Sc4SbTe3 [I4/mmm, tetragonal], (001) surface by r²SCAN+rVV10 -> surface formation energy 0.56 J m⁻²
CuBaGe [P-6m2, hexagonal], (11-20) surface by r²SCAN -> surface formation energy 0.76 J m⁻²
Zn2Zr4O [C2/m, monoclinic], (20-3) surface by PBEsol -> surface formation energy 1.79 J m⁻²
Pd5Ge [C2/m, monoclinic], (001) surface by r²SCAN+rVV10 -> surface formation energy 1.85 J m⁻²
Pd8Sn2Ge [P4/mmm], (113) surface by r²SCAN -> surface formation energy 1.31 J m⁻²
BaHfSi3O9 [P-6c2], (10-10) surface by r²SCAN (remark: may be polar) -> surface formation energy 1.69 J m⁻²
Ga4SnAs2Se [I-42m], (211) surface by r²SCAN+rVV10 -> surface formation energy 0.75 J m⁻²
Sr6MgSnB6O18 [R-3, rhombohedral], (11-20) surface by r²SCAN -> surface formation energy 0.97 J m⁻²
Ga3Zn2Mg3 [Cmcm, orthorhombic], (001) surface by r²SCAN -> surface formation energy 0.78 J m⁻²
Ni2W3N [P4_132, cubic], (321) surface, spin-paired calculation by r²SCAN -> surface formation energy 3.15 J m⁻²
pseudowollastonite-type BaGeO3, (110) surface by r²SCAN -> surface formation energy 0.62 J m⁻²
Tl3NbSe4 [I-43m], (110) surface by r²SCAN+rVV10 (remark: may be polar) -> surface formation energy 0.60 J m⁻²